Relaxed structures from a DFT study of interstitial H near the interface of Al2O3 on In-terminated InAs(001)

They can include metastable forms and reference structures, such as a clean host or a free molecule. Learned potentials proposed many of the starting structures, and made any amorphous part.

A periodic cell (Al62As40H3In48O104, charge -1), relaxed in r2SCAN:
257
Lattice="12.2171 0 0 0 12.2171 0 -0.1269 -0.2775 28.9809" pbc="T T T"
In 2.691 0.221 0.31
In 8.951 6.131 0.546
In 6.302 8.716 0.477
In 11.941 9.034 0.477
In 6.176 2.997 0.613
In 9.228 11.844 0.63
As 1.395 4.143 1.388
As 4.439 7.299 1.606
As 1.464 10.59 1.731
As 10.735 1.342 1.883
As 4.417 1.495 1.856
As 7.37 10.607 1.94
As 7.556 4.583 2.12
As 10.645 7.407 2.06
In 3.003 8.973 3.141
In 0.078 5.733 3.169
In 2.863 3.017 3.313
In 9.011 9.042 3.338
In 9.158 2.919 3.36
In 0.036 12.059 3.398
In 5.901 12.154 3.432
In 5.897 6.048 3.469
As 1.546 7.363 4.701
As 4.438 10.478 4.838
As 10.581 10.585 4.841
As 1.47 1.431 4.912
As 7.561 1.41 4.86
As 10.707 4.421 4.867
As 4.401 4.456 4.923
As 7.512 7.549 4.92
In 11.851 8.617 5.983
In 9.072 5.937 6.341
In 3.066 12.143 6.345
In 6.021 2.935 6.381
In 6.018 9.069 6.443
In 9.047 12.081 6.42
In 12.134 2.901 6.456
In 2.949 5.988 6.485
H 0.794 9.839 7.299
As 4.545 1.399 7.945
As 10.568 1.398 7.947
As 7.547 4.456 7.906
As 10.576 7.438 7.94
As 1.432 4.429 7.975
As 4.537 7.502 7.963
As 7.53 10.59 7.976
As 1.659 10.783 8.143
In 9.056 9.018 9.447
In 6.049 -0.086 9.541
In 12.061 -0.065 9.538
In 2.986 2.907 9.466
In 9.053 2.952 9.469
In 12.081 5.894 9.496
In 6.055 5.953 9.504
In 3.112 9.04 9.539
As 1.483 7.475 10.856
As 1.426 1.427 11.02
As 4.533 4.38 11.008
As 7.583 7.482 11.023
As 10.594 10.536 10.976
As 7.561 1.472 11.06
As 10.563 4.395 11.083
As 4.525 10.631 11.086
In 2.958 5.954 12.413
In 0.038 9.026 12.371
In 9.111 -0.099 12.506
In 6.038 9.008 12.536
In 2.961 -0.028 12.585
In 12.079 2.832 12.613
In 9.093 5.984 12.619
In 6.024 2.931 12.673
As 4.386 7.504 13.934
As 10.837 7.502 13.89
As 1.441 4.442 13.993
As 1.41 10.588 13.992
As 7.508 10.662 13.963
As 10.659 1.231 14.227
As 4.466 1.399 14.234
As 7.469 4.552 14.226
In 9.234 9.152 15.159
In 8.775 2.603 15.381
In 3.192 3.299 15.537
In 0.004 5.962 15.534
In 2.927 9.136 15.523
In 5.721 6 15.662
H 8.256 7.718 15.673
In 12 11.666 15.747
In 5.889 11.883 15.727
O 7.2 1.337 16.02
O 4.723 10.098 16.141
O 11.017 9.872 16.279
O 4.001 5.012 16.544
O 10.878 5.127 16.751
O 6.382 7.56 16.938
O 1.381 6.716 17.008
O 1.187 0.077 17.242
O 3.771 7.704 17.17
Al 5.155 8.771 17.228
O 2.385 2.618 17.348
O 8.307 9.821 17.272
O 8.931 2.675 17.437
O 1.749 9.636 17.499
Al 3.024 6.105 17.599
O 9.741 7.73 17.619
Al 7.954 8.082 17.579
Al 9.786 5.955 17.745
Al 7.26 1.367 17.784
O 11.463 1.801 17.811
O 8.137 5.344 17.833
Al 0.93 1.687 17.936
Al 10.737 9.192 17.869
O 6.013 0.086 17.959
Al 1.33 8.082 18.139
Al 1.859 11.152 18.399
O 8.66 0.471 18.461
Al 8.669 10.964 18.534
Al 8.209 3.787 18.583
O 5.704 9.636 18.618
Al 9.982 1.765 18.718
O 6.718 2.798 18.746
O 10.431 10.674 18.806
O 11.999 8.465 18.929
O 3.424 11.491 18.946
Al 2.935 3.142 18.965
O 2.601 4.878 18.967
Al 5.1 11.247 19.005
O 2.414 7.359 19.327
O 7.568 7.72 19.317
O 5.504 5.139 19.441
O 10.019 5.89 19.487
O 1.599 2.128 19.603
O 9.203 3.055 19.875
Al 6.379 6.516 19.889
O 0.782 11.534 19.89
O 8.039 10.233 19.962
O 4.227 2.648 20.091
Al 5.788 3.553 20.054
Al 6.573 9.169 20.197
Al 11.19 11.524 20.157
O 10.612 0.948 20.317
O 0.228 6.187 20.349
Al 1.941 5.711 20.429
O 5.271 7.832 20.356
O 11.55 3.402 20.484
Al 11.129 5.046 20.537
Al 3.562 7.922 20.546
Al 11.64 7.83 20.574
Al 9.067 6.627 20.837
O 5.55 10.797 20.776
Al 0.839 2.807 21.039
O 9.897 8.171 20.964
O 7.464 6.083 21.241
O 2.981 9.432 21.234
Al 1.539 -0.049 21.417
Al 10.096 2.407 21.37
Al 8.931 9.746 21.434
O 3.099 6.521 21.507
O 10.611 10.546 21.528
O 3.295 0.096 21.63
Al 4.225 1.655 21.644
O 6.695 3.595 21.576
O 1.722 4.239 21.574
O 5.925 1.096 21.658
O 10.116 5.537 21.877
O 7.36 8.818 21.936
Al 4.09 10.662 21.932
O 0.308 8.292 21.966
O 0.832 1.411 22.104
Al 6.599 11.747 22.242
O 8.77 1.689 22.35
O 8.28 11.179 22.349
Al 1.668 9.348 22.512
O 0.851 10.947 22.472
Al 7.075 2.187 22.603
Al 7.09 5.157 22.713
O 3.829 2.718 22.933
O 10.986 2.988 22.932
O 5.285 5.181 22.994
Al 4.041 6.424 22.965
Al 11.425 10.778 23.1
O 4.832 7.936 23.162
O 5.368 10.944 23.179
Al 8.984 0.215 23.448
Al 1.512 4.592 23.352
O 0.139 5.627 23.407
Al 6.545 8.168 23.383
O 10.856 0.231 23.502
O 8.468 4.347 23.51
Al 12.078 1.711 23.646
Al 10.45 4.976 23.586
O 3.024 10.404 23.595
O 7.159 0.59 23.785
Al 0.025 7.444 23.791
O 1.805 8.233 23.836
Al 4.794 3.745 23.915
O 2.854 5.582 24.039
O 7.241 6.631 23.964
O 6.345 2.863 24.175
O 11.501 9.379 24.168
O 1.086 3.15 24.261
O 10.477 6.747 24.286
Al 4.267 11.326 24.45
O 8.947 11.353 24.946
O 4.488 0.705 25.046
O 6.585 9.094 24.961
Al 8.356 3.637 25.115
Al 2.688 9.179 25.061
O 0.655 0.905 25.21
Al 6.5 1.295 25.326
O 10.084 4.16 25.326
O 4.519 4.529 25.547
Al 7.501 10.482 25.527
Al 3.421 5.957 25.721
O 0.378 7.528 25.677
Al 7.338 6.412 25.757
O 3.584 7.758 25.771
O 4.222 10.166 25.781
O 8.191 2.017 25.884
Al 1.33 2.468 25.863
Al 11.999 9.279 25.892
Al 10.465 6.912 26.018
O 1.45 10.15 25.989
O 7.276 4.635 26.147
Al 5.221 8.446 26.165
O 6.458 11.748 26.21
O 11.401 10.93 26.395
Al 0.701 11.783 26.384
O 5.858 6.873 26.532
O 8.762 7.12 26.48
Al 9.72 11.183 26.546
Al 4.114 1.405 26.627
O 5.661 2.253 26.698
O 2.782 2.405 26.731
Al 5.69 4.048 26.764
Al 10.914 4.044 26.859
O 10.746 8.45 26.932
O 8.441 9.973 26.918
O 0.187 3.133 26.989
O 2.296 5.647 27.04
O 11.412 5.726 27.059
Al 5.128 10.988 27.116
Al 0.771 6.605 27.157
Al 8.738 1.799 27.597
O 4.067 -0.012 27.739
O 9.523 0.227 27.696
O 5.531 9.404 27.708
Al 9.111 8.581 27.756
O 10.068 2.911 27.923
O 0.98 0.359 27.952
H 9.12 5.049 28.057
O 5.053 4.265 28.391
O 0.975 7.6 28.524
O 7.554 1.598 28.83
In 11.963 2.032 28.787
O 8.032 7.741 28.923
In 3.172 5.139 28.977
O 10.013 9.755 28.964

A periodic cell (Al62As40H3In48O104, charge +1), relaxed in r2SCAN:
257
Lattice="12.2171 0 0 0 12.2171 0 -0.1269 -0.2775 28.9809" pbc="T T T"
In 3.288 5.419 0
O 10.126 10.029 0.014
In 2.696 0.168 0.318
In 11.933 9.022 0.434
In 8.952 6.115 0.519
In 6.301 8.71 0.474
In 6.171 2.947 0.568
In 9.195 11.855 0.603
As 1.39 4.145 1.407
As 4.443 7.29 1.621
As 1.452 10.554 1.745
As 10.73 1.315 1.895
As 4.417 1.469 1.853
As 10.648 7.389 2.031
As 7.397 10.577 1.957
As 7.558 4.541 2.082
In 0.077 5.749 3.168
In 2.999 8.943 3.156
In 9.163 2.911 3.348
In 2.868 2.999 3.302
In 9.052 9.016 3.34
In 5.916 6.008 3.446
In 0.021 12.027 3.411
In 5.915 12.13 3.408
As 1.517 7.368 4.724
As 4.455 10.464 4.826
As 1.469 1.414 4.905
As 7.57 1.388 4.857
As 4.417 4.426 4.917
As 10.713 4.409 4.86
As 7.523 7.524 4.898
As 10.615 10.522 4.876
In 12.102 8.818 6.22
In 9.098 5.946 6.313
In 3.047 12.108 6.325
In 6.027 2.908 6.376
In 12.166 2.913 6.439
In 2.968 5.987 6.447
In 6.029 9.04 6.416
In 9.052 12.029 6.389
As 1.639 10.273 7.641
As 4.526 1.366 7.933
As 10.53 1.431 7.904
As 7.553 4.461 7.878
As 10.598 7.438 7.908
As 1.43 4.453 7.97
As 4.564 7.471 7.953
As 7.523 10.571 7.97
H 0.637 11.05 8.497
In 2.993 2.923 9.422
In 9.054 8.983 9.412
In 9.017 2.97 9.462
In 6.069 5.934 9.492
In 12.064 5.907 9.499
In 3.092 9.003 9.478
In 6.035 12.111 9.532
In 11.789 0.175 9.776
As 1.482 7.47 10.851
As 1.459 1.438 11.027
As 7.548 1.459 11.046
As 4.533 4.369 10.992
As 7.582 7.475 11.02
As 10.558 10.489 11.01
As 4.478 10.612 11.046
As 10.553 4.384 11.086
In 2.966 5.951 12.399
In 0.061 9.01 12.394
In 9.057 -0.12 12.526
In 6.014 9.007 12.516
In 2.955 -0.066 12.608
In 12.092 2.855 12.634
In 9.096 5.993 12.633
In 6.009 2.915 12.663
As 4.374 7.506 13.924
As 10.833 7.512 13.904
As 1.454 4.455 13.993
As 1.388 10.588 14.021
As 7.466 10.65 13.972
As 10.637 1.232 14.2
As 4.452 1.399 14.23
As 7.452 4.545 14.206
In 9.207 9.153 15.178
In 8.763 2.611 15.39
In 0.006 5.964 15.541
In 3.187 3.299 15.554
H 8.238 7.701 15.629
In 2.92 9.136 15.554
In 5.722 6.013 15.663
In 5.868 11.894 15.745
In 11.974 11.704 15.781
O 7.189 1.343 16.014
O 4.728 10.095 16.125
O 10.998 9.905 16.273
O 4.005 5.023 16.531
O 10.879 5.111 16.738
O 6.392 7.56 16.927
O 1.386 6.724 16.995
O 3.785 7.708 17.135
O 1.197 0.071 17.232
Al 5.169 8.776 17.224
O 8.314 9.804 17.274
O 2.378 2.615 17.351
O 8.931 2.675 17.431
O 1.74 9.627 17.49
Al 3.03 6.117 17.613
O 9.745 7.722 17.593
Al 7.955 8.065 17.604
Al 9.789 5.943 17.736
Al 7.25 1.367 17.786
O 11.449 1.742 17.777
O 8.138 5.337 17.799
O 5.997 0.088 17.949
Al 0.922 1.677 17.941
Al 10.728 9.197 17.864
Al 1.316 8.076 18.145
O 8.649 0.465 18.448
Al 1.854 11.143 18.402
Al 8.666 10.958 18.538
Al 8.204 3.789 18.579
O 5.718 9.638 18.611
Al 9.976 1.752 18.715
O 6.712 2.8 18.74
O 10.429 10.675 18.806
O 11.989 8.466 18.927
O 3.423 11.474 18.933
Al 2.926 3.136 18.976
O 2.599 4.874 18.963
Al 5.099 11.243 19.012
O 2.435 7.353 19.3
O 7.568 7.704 19.328
O 5.507 5.137 19.44
O 10.005 5.877 19.479
O 1.583 2.125 19.601
O 9.194 3.044 19.866
Al 6.368 6.513 19.915
O 0.78 11.53 19.887
O 8.038 10.224 19.962
O 4.221 2.645 20.097
Al 5.785 3.55 20.06
Al 6.568 9.17 20.209
Al 11.188 11.519 20.164
O 10.609 0.945 20.311
O 0.227 6.191 20.336
Al 1.935 5.696 20.434
O 5.263 7.837 20.353
O 11.542 3.401 20.46
Al 11.127 5.048 20.533
Al 3.554 7.921 20.548
Al 11.635 7.833 20.582
Al 9.06 6.624 20.836
O 5.545 10.791 20.777
Al 0.819 2.8 21.043
O 9.892 8.169 20.959
O 2.971 9.428 21.238
O 7.459 6.084 21.257
Al 1.537 -0.056 21.422
Al 10.088 2.407 21.366
Al 8.927 9.744 21.441
O 3.089 6.519 21.504
O 10.608 10.541 21.534
O 3.293 0.09 21.629
O 6.69 3.594 21.584
O 1.71 4.23 21.575
O 5.921 1.095 21.663
Al 4.221 1.651 21.652
O 10.117 5.539 21.874
O 7.354 8.817 21.942
Al 4.085 10.656 21.939
O 0.305 8.284 21.975
O 0.83 1.404 22.108
O 8.276 11.182 22.348
Al 6.596 11.75 22.252
O 8.768 1.692 22.354
Al 1.664 9.344 22.523
O 0.846 10.94 22.475
Al 7.071 2.187 22.61
Al 7.086 5.159 22.728
O 3.826 2.712 22.944
O 10.996 2.986 22.916
O 5.278 5.182 22.998
Al 4.032 6.423 22.966
Al 11.422 10.774 23.109
O 4.826 7.936 23.159
O 5.364 10.945 23.184
Al 8.982 0.216 23.447
Al 1.502 4.582 23.356
O 0.134 5.622 23.409
Al 6.539 8.168 23.392
O 10.856 0.229 23.511
O 8.47 4.353 23.518
Al 10.445 4.976 23.587
O 3.02 10.402 23.604
Al 12.076 1.707 23.65
O 7.157 0.593 23.793
Al 0.022 7.436 23.796
Al 4.791 3.746 23.919
O 1.799 8.231 23.852
O 2.844 5.575 24.039
O 7.231 6.632 23.982
O 6.345 2.867 24.19
O 11.499 9.376 24.182
O 1.075 3.145 24.277
O 10.476 6.741 24.299
Al 4.264 11.328 24.456
O 8.945 11.352 24.945
O 6.583 9.092 24.974
O 4.497 0.705 25.066
Al 8.349 3.637 25.121
Al 2.694 9.176 25.07
O 0.656 0.897 25.232
Al 6.495 1.294 25.337
O 10.085 4.143 25.333
Al 7.502 10.481 25.536
O 4.515 4.532 25.553
Al 3.407 5.95 25.718
O 0.37 7.515 25.692
Al 7.344 6.419 25.774
O 3.591 7.748 25.777
O 4.224 10.164 25.786
O 8.183 2.018 25.899
Al 1.324 2.462 25.878
Al 12.008 9.273 25.901
Al 10.479 6.912 26.031
O 1.458 10.142 26.013
O 7.275 4.638 26.16
Al 5.224 8.442 26.179
O 6.464 11.748 26.227
O 11.409 10.919 26.411
Al 0.706 11.777 26.405
O 8.774 7.132 26.492
Al 9.73 11.189 26.534
Al 4.11 1.409 26.641
O 5.877 6.882 26.576
O 5.66 2.257 26.73
O 2.774 2.402 26.754
Al 5.684 4.061 26.772
Al 10.908 4.035 26.867
O 8.453 9.981 26.928
O 0.177 3.112 27.017
O 10.767 8.443 26.975
O 2.297 5.634 27.051
O 11.411 5.713 27.076
Al 5.126 10.989 27.118
Al 0.771 6.59 27.169
Al 8.742 1.788 27.598
O 4.058 -0.017 27.749
O 9.565 0.235 27.69
O 5.523 9.409 27.725
Al 9.111 8.581 27.765
O 10.056 2.915 27.949
O 0.972 0.348 27.991
H 9.085 5.036 28.026
O 5.038 4.26 28.405
O 0.993 7.564 28.551
O 7.574 1.526 28.846
In 11.929 2.013 28.79
O 8.032 7.733 28.936

A periodic cell (Al62As40H3In48O104, charge +1), relaxed in r2SCAN:
257
Lattice="12.2171 0 0 0 12.2171 0 -0.1269 -0.2775 28.9809" pbc="T T T"
In 3.283 5.42 0
O 10.11 10.029 0.031
In 2.7 0.18 0.319
In 11.919 9.013 0.422
In 8.945 6.115 0.53
In 6.285 8.698 0.465
In 6.167 2.945 0.566
In 9.18 11.86 0.607
As 1.389 4.135 1.405
As 4.432 7.286 1.631
As 1.447 10.553 1.721
As 10.723 1.311 1.903
As 4.415 1.475 1.862
As 7.362 10.585 1.944
As 10.643 7.392 2.041
As 7.548 4.54 2.087
In 2.99 8.963 3.144
In 0.063 5.722 3.154
In 2.866 3.003 3.315
In 9.013 9.024 3.311
In 9.152 2.908 3.353
In 0.046 12.03 3.397
In 5.895 12.128 3.428
In 5.909 6.008 3.455
As 1.536 7.341 4.713
As 4.432 10.457 4.845
As 10.581 10.555 4.841
As 1.472 1.41 4.911
As 7.562 1.385 4.863
As 4.41 4.435 4.931
As 10.704 4.403 4.866
As 7.518 7.525 4.903
In 11.833 8.582 5.982
In 9.061 5.913 6.326
In 3.062 12.124 6.346
In 6.031 2.916 6.387
In 12.131 2.877 6.447
In 6.02 9.036 6.43
In 9.046 12.055 6.426
In 2.954 5.966 6.493
H 0.8 9.826 7.275
As 4.547 1.379 7.947
As 10.566 1.382 7.944
As 7.554 4.441 7.911
As 10.566 7.403 7.939
As 1.427 4.405 7.974
As 4.538 7.487 7.965
As 7.523 10.562 7.975
As 1.655 10.763 8.136
In 9.062 9.008 9.45
In 12.06 -0.082 9.529
In 2.991 2.893 9.468
In 9.057 2.934 9.472
In 6.06 5.942 9.502
In 12.098 5.88 9.505
In 3.114 9.031 9.535
In 6.05 12.113 9.546
As 1.491 7.466 10.855
As 1.429 1.406 11.015
As 4.539 4.368 11.001
As 7.59 7.469 11.023
As 10.603 10.52 10.974
As 7.562 1.458 11.056
As 10.565 4.382 11.088
As 4.521 10.62 11.091
In 2.969 5.945 12.411
In 0.04 9.005 12.378
In 6.051 9.007 12.547
In 9.105 12.094 12.498
In 2.959 -0.04 12.601
In 12.103 2.831 12.617
In 9.105 5.987 12.636
In 6.019 2.913 12.671
As 4.389 7.503 13.926
As 10.84 7.503 13.908
As 1.454 4.441 13.992
As 1.405 10.573 13.998
As 7.506 10.666 13.97
As 10.654 1.226 14.203
As 4.461 1.398 14.239
As 7.466 4.539 14.212
In 9.22 9.151 15.179
In 8.78 2.601 15.392
In 0.014 5.954 15.543
In 2.93 9.137 15.549
In 3.194 3.3 15.554
H 8.241 7.708 15.633
In 5.733 6.01 15.665
In 5.886 11.889 15.742
In 12 11.682 15.758
O 7.2 1.34 16.017
O 4.74 10.094 16.124
O 11.007 9.9 16.276
O 4.012 5.024 16.534
O 10.885 5.112 16.746
O 6.397 7.558 16.934
O 1.391 6.724 16.996
O 3.787 7.711 17.139
O 1.191 0.075 17.235
Al 5.174 8.776 17.225
O 8.318 9.806 17.28
O 2.384 2.617 17.352
O 8.931 2.676 17.436
O 1.745 9.632 17.49
Al 3.035 6.117 17.611
O 9.749 7.724 17.598
Al 7.96 8.068 17.607
Al 9.795 5.946 17.741
Al 7.257 1.37 17.788
O 11.454 1.769 17.791
O 8.143 5.341 17.806
Al 0.925 1.684 17.941
Al 10.732 9.199 17.868
O 6.006 0.088 17.95
Al 1.322 8.08 18.143
Al 1.855 11.147 18.402
O 8.655 0.468 18.456
Al 8.67 10.962 18.542
Al 8.206 3.792 18.582
O 5.717 9.639 18.615
Al 9.98 1.759 18.721
O 6.715 2.802 18.744
O 10.432 10.676 18.81
O 11.995 8.468 18.929
O 3.425 11.479 18.935
Al 2.931 3.139 18.976
O 2.604 4.877 18.965
Al 5.102 11.247 19.01
O 2.434 7.358 19.304
O 7.571 7.709 19.332
O 5.511 5.14 19.445
O 10.01 5.883 19.485
O 1.588 2.129 19.603
O 9.197 3.051 19.871
Al 6.371 6.517 19.917
O 0.782 11.534 19.891
O 8.038 10.23 19.966
O 4.224 2.649 20.1
Al 5.789 3.553 20.063
Al 6.57 9.174 20.21
Al 11.189 11.524 20.166
O 10.611 0.95 20.318
O 0.23 6.194 20.343
Al 1.939 5.701 20.434
O 5.266 7.84 20.361
O 11.544 3.405 20.476
Al 11.129 5.052 20.54
Al 3.556 7.926 20.548
Al 11.638 7.837 20.583
Al 9.063 6.629 20.84
O 5.546 10.796 20.778
Al 0.825 2.803 21.044
O 9.895 8.174 20.963
O 2.973 9.431 21.243
O 7.462 6.089 21.262
Al 1.536 -0.052 21.425
Al 10.09 2.412 21.371
Al 8.929 9.748 21.443
O 3.091 6.525 21.506
O 10.609 10.547 21.538
O 3.292 0.095 21.633
O 6.691 3.598 21.589
O 1.714 4.234 21.579
O 5.922 1.099 21.667
Al 4.222 1.656 21.654
O 10.118 5.544 21.881
O 7.355 8.822 21.946
Al 4.086 10.662 21.937
O 0.303 8.289 21.982
O 0.831 1.41 22.112
Al 6.597 11.752 22.252
O 8.768 1.695 22.357
O 8.277 11.185 22.353
Al 1.664 9.347 22.526
O 0.847 10.944 22.48
Al 7.071 2.19 22.614
Al 7.088 5.163 22.73
O 3.828 2.715 22.948
O 10.991 2.99 22.929
O 5.281 5.186 23.003
Al 4.034 6.426 22.967
Al 11.423 10.778 23.112
O 4.827 7.939 23.171
O 5.363 10.95 23.185
Al 8.983 0.22 23.449
Al 1.502 4.586 23.359
O 0.133 5.625 23.417
Al 6.541 8.172 23.395
O 10.857 0.233 23.516
O 8.47 4.358 23.524
Al 10.445 4.978 23.593
O 3.019 10.405 23.608
Al 12.075 1.711 23.654
O 7.157 0.596 23.797
Al 0.019 7.441 23.799
Al 4.793 3.75 23.921
O 1.794 8.236 23.859
O 2.845 5.581 24.04
O 7.233 6.637 23.988
O 6.346 2.87 24.196
O 11.496 9.381 24.19
O 1.076 3.15 24.284
O 10.475 6.746 24.307
Al 4.263 11.334 24.456
O 8.946 11.359 24.949
O 6.585 9.099 24.976
O 4.498 0.71 25.07
Al 8.347 3.641 25.126
Al 2.695 9.182 25.072
O 0.657 0.9 25.237
Al 6.495 1.298 25.34
O 10.082 4.147 25.341
Al 7.504 10.488 25.537
O 4.515 4.538 25.556
Al 3.405 5.955 25.718
O 0.366 7.518 25.701
Al 7.346 6.424 25.778
O 3.591 7.753 25.783
O 4.224 10.17 25.787
O 8.181 2.022 25.905
Al 1.323 2.466 25.883
Al 12.008 9.277 25.908
Al 10.483 6.916 26.04
O 1.458 10.145 26.02
O 7.274 4.644 26.166
Al 5.225 8.448 26.177
O 6.466 11.753 26.232
O 11.409 10.921 26.423
Al 0.706 11.779 26.41
O 8.777 7.138 26.5
Al 9.73 11.196 26.537
Al 4.11 1.414 26.643
O 5.882 6.892 26.584
O 5.66 2.262 26.737
O 2.772 2.406 26.762
Al 5.683 4.066 26.775
Al 10.905 4.036 26.873
O 8.455 9.985 26.929
O 0.173 3.11 27.023
O 10.771 8.445 26.995
O 2.296 5.635 27.051
O 11.411 5.713 27.083
Al 5.126 10.995 27.119
Al 0.771 6.589 27.174
Al 8.739 1.791 27.602
O 9.567 0.24 27.696
O 5.52 9.413 27.724
O 4.06 -0.011 27.752
Al 9.104 8.584 27.772
O 0.971 0.351 27.996
O 10.05 2.919 27.956
H 9.084 5.039 28.036
O 5.035 4.265 28.409
O 0.993 7.55 28.565
In 11.918 2.005 28.791
O 7.573 1.522 28.853
O 8.024 7.733 28.944
